PBEsol (partly with r2SCAN force constants) + T-matrix and Boltzmann transport gives substitutional tungsten on the boron site (W(B)) in c-boron monophosphide (charge +1, 2 unpaired electrons, no free-carrier scattering) (remark: the same calculation in r2SCAN missed its lab check on dopants that give free carriers; leaves out scattering by the defect's spin or reorientation; rough, as it's largely extrapolated to long waves; from a small supercell, whose images affect the defect strongly) a k_L (300 K, defect conc. 1e21 cm⁻³) of 25.7 W/(m·K).

r2SCAN + T-matrix and Boltzmann transport predicts that Mo on C's site in C (space group Fd-3m) (charge -1, 1 unpaired electron, no free-carrier scattering) (remark: this method missed its lab check on dopants that give free carriers; leaves out scattering by the defect's spin or reorientation; rough, as its electronic state depends on the k-points; the force constants are rough) has a κ_lat(300 K) at a defect concentration of 1×10¹⁷ cm⁻³ of 2310 W/(m·K), a phonon thermal conductivity at 300 K and a defect density of 1 × 10¹⁸ cm⁻³ of 2130 W/(m·K), a lattice thermal conductivity at 300 K for a defect concentration of 1 × 10¹⁹ cm⁻³ of 1420 W/(m·K) and a lattice thermal conductivity κ_L (300 K, 1e20 defects/cm³) of 457 W/(m·K).

r2SCAN + T-matrix and Boltzmann transport predicts that substitutional gallium on the aluminum site (Ga(Al)) in wurtzite aluminium nitride (space group P63mc) (neutral, 1e20 defects/cm³, averaged over directions) (remark: this method missed its lab check) has a 300 K lattice thermal conductivity with phonon MFPs boundary-limited to 20 nm of 30.7 W/(m·K), a 300 K lattice thermal conductivity with phonon MFPs boundary-limited to 100 nm of 66.3 W/(m·K) and a 300 K lattice thermal conductivity with phonon MFPs boundary-limited to 1000 nm of 115 W/(m·K).

PBEsol (partly with r2SCAN force constants) + T-matrix and Boltzmann transport predicts that an iron interstitial (Fe(i)) in beta-trisilicon tetranitride (charge +1, 3 unpaired electrons, no free-carrier scattering, averaged over directions) (remark: the same calculation in r2SCAN missed its lab check on dopants that give free carriers; the defect's scattering is probably a little low; leaves out scattering by the defect's spin or reorientation; this method makes the pure crystal's conductivity far too high) has a κ_lat(300 K) at a defect concentration of 1×10¹⁷ cm⁻³ of 163 W/(m·K), a phonon thermal conductivity at 300 K and a defect density of 1 × 10¹⁸ cm⁻³ of 161 W/(m·K), a lattice thermal conductivity at 300 K for a defect concentration of 1 × 10¹⁹ cm⁻³ of 150 W/(m·K), a lattice thermal conductivity κ_L (300 K, 1e20 defects/cm³) of 115 W/(m·K) and a k_L (300 K, defect conc. 1e21 cm⁻³) of 49.8 W/(m·K).